{"formula": "MnPtTe2", "sg": "Imm2", "case": "under biaxial strain of +1.2% in the (001) plane", "xc": "DFT (PBE)", "DOS near E_F (about ±0.2 eV) [states/eV per atom]": 0.564, "spin polarization near the Fermi level [%]": -8.74, "highest spin magnetic moment among all atomic sites [μ_B]": 3.823}
{"formula": "anticotunnite rubidium sulfide", "xc": "DFT (PBEsol)", "ρ_calc [g/cm^3]": 3.295, "nearest-neighbor distance averaged over all atoms [Å]": 3.255, "unit-cell parameter a [Å]": 8.216, "length of lattice vector b [Å]": 5.047, "unit-cell parameter c [Å]": 9.867, "shortest Rb nearest-neighbor distance [Å]": 3.215, "measured": "Rb2S (Fm-3m): density = 2.912 g/cm³ (given as specific gravity)"}
{"formula": "Mo3Mn3Sn2", "sg": "Pm", "xc": "DFT-LDA", "average volume per atom [Å³ per atom]": 14}
{"formula": "Pb3Cd3S2Se4", "sg": "P4mm", "xc": "PET-MAD-S 1.6 (machine-learned potential)", "formation enthalpy [eV per atom]": -0.6}
{"formula": "Fe6GeSi", "sg": "P4/mmm", "case": "under biaxial strain of +2% in the (001) plane, other dimensions fixed", "xc": "DFT (PBE)", "nearest-neighbor distance averaged over all atoms [Å]": 2.567, "minimum distance from Fe to its nearest neighbors [Å]": 2.554, "maximum distance from Fe to its first-shell neighbors [Å]": 2.609}
{"formula": "SnGeSi4", "sg": "Imm2", "xc": "PET-MAD-S 1.6 (machine-learned potential)", "average volume per atom [Å³ per atom]": 23}
{"formula": "V3Al2N", "sg": "P4132", "case": "under biaxial strain of +1% in the (001) plane", "xc": "revPBE", "calculated VBM–CBM gap [eV]": 0.0}
{"formula": "Sn3S2Se4", "case": "nanosheet", "xc": "DFT (PBE)", "unit-cell parameter a [Å]": 3.809, "length of lattice vector b [Å]": 19.76, "nearest-neighbor distance averaged over all atoms [Å]": 2.666, "thickness d from the bottommost to the topmost atom [Å]": 3.256}
{"formula": "cubic perovskite lanthanum gallate", "case": "P = 2 GPa", "xc": "DFT (PBEsol)", "remark": "without LO-TO splitting", "highest optical phonon frequency at Γ [1/cm]": 671}
{"formula": "Li2BiNbO6", "sg": "R3", "case": "-1.5% biaxial strain in the (0001) plane", "xc": "DFT (PBEsol)", "unit-cell parameter a [Å]": 5.143, "unit-cell parameter c [Å]": 14.15, "ρ_calc [g/cm^3]": 6.328, "nearest-neighbor distance averaged over all atoms [Å]": 1.953, "minimum distance from Nb to its nearest neighbors [Å]": 1.923, "maximum distance from Nb to its first-shell neighbors [Å]": 2.042}
{"formula": "rock-salt cadmium telluride", "xc": "DFT (PBE)", "C44 [GPa]": 14.99, "ν_H": 0.325, "polycrystalline P-wave velocity [km s⁻¹]": 3.228, "polycrystalline shear wave velocity [km s⁻¹]": 1.643, "Debye characteristic temperature from elastic data [K]": 179.6, "measured": "CdTe (zinc blende, F-43m): Debye temperature = 163 K (from elastic constants); CdTe (zincblende, F-43m): Poisson's ratio = 0.41, longitudinal speed of sound = 3.4 km/s (300 K), transverse speed of sound = 1.7 km/s (300 K)"}
{"formula": "Zr2TaNbSi4", "sg": "P2/m", "case": "+2% biaxial strain in the (100) plane, other dimensions held", "xc": "r2SCAN meta-GGA", "DOS near E_F (about ±0.2 eV) [states/eV per atom]": 0.573, "strain energy [meV/atom]": 12.71, "direction-averaged in-plane stress σ_ip (positive for tension) [GPa]": 5.446}
{"formula": "magnesium silicon nitride", "sg": "P3m1", "xc": "DFT-LDA", "remark": "doubtful", "m_h* (harmonic average over directions) [m_0]": 0.984}
{"formula": "Na2AgSbO4", "sg": "P-6m2", "xc": "SevenNet-0 (machine-learned potential)", "C11 [GPa]": 21.86, "C12 [GPa]": 180.4, "C13 [GPa]": 17.39, "C33 [GPa]": 47.60, "C44 [GPa]": 4.20}
{"formula": "W2Mo2S5Se3", "sg": "Pm", "case": "-2.4% uniaxial strain along [100]", "xc": "GFN1-xTB (tight binding)", "average volume per atom [Å³ per atom]": 18}
{"formula": "WMoO6", "sg": "Pc", "case": "shear strain of +1.2% between the [001] and [010] directions", "xc": "SevenNet-0 (machine-learned potential)", "strain energy [meV/atom]": 0.171, "σ_shear [GPa]": 0.361}